Calculations on Sn4CoMn [C2/m, no. 12] with PBEsol yield a density of states N(E) averaged over approximately EF ± 0.4 eV of 0.572 states/eV per atom, a spin polarization P close to the Fermi level of -5.50 % and a largest local magnetic moment (spin contribution) of 3.377 Bohr magnetons. Calculations on P_S in TiCu2Rb2S4 [P42/mcm, no. 132] (6.25% P substitution) with r2SCAN yield a cell spin magnetic moment of 1.002 Bohr magnetons and a largest local magnetic moment (spin contribution) of 0.213 Bohr magnetons. Calculations on Au2SrP [I-4m2, no. 119] with HSE06 yield a theoretical energy gap of 0.00 eV. With PBEsol+SOC, we obtain for Cr substituting for Si in akimotoite (MgSiO3) [R-3] (1 in 8) (remark: doubtful: the run may have ended in a false, metastable or unconverged electronic or spin state) a largest single-atom μ_orb (magnitude) of 0.456 Bohr magnetons. With r2SCAN+rVV10, we obtain for a Bi2PtNi(11-20) slab [P-3m1, no. 164] (6.4 Å thick layer) a work function of 4.55 eV. With HISS+SOC, we obtain for a BiAgSF2(1 0 0) slab [Cmcm, no. 63] (3.8 Å thick layer) (remark: doubtful: it includes the strain energy of another functional's geometry) a surface energy of 0.10 J/m2. With BLYP, we obtain for VSn2 [P6222] a density of states N(E) averaged over approximately EF ± 0.4 eV of 0.680 states/eV per atom, a spin polarization P close to the Fermi level of 9.54 % and a largest local magnetic moment (spin contribution) of 0.722 Bohr magnetons. With r2SCAN, we obtain for a Zn4YCa(1 0 0) slab [Immm, no. 71] (8.8 Å thick layer) a work function of 3.69 eV.